PBE+D3(BJ) gives SnGeSi2O8 (P1) a ΔH_mix relative to SnSiO4 (C2) and GeSiO4 (C2) of -5.129 meV per atom.